| Compound | Space group | Functional | Compression modulus [GPa] |
|---|---|---|---|
| VMo3 | Immm | HSE | 272 |